DFT results

According to DFT-r2SCAN, ordered In0.4Ga0.6P0.8Sb0.2 [#160] has a formation energy of -0.3 eV/atom.
According to DFT-PBEsol, Ca2S4TeZn3 [#160] (remark: without LO-TO splitting) has a highest optical phonon frequency at Γ of 359 1/cm.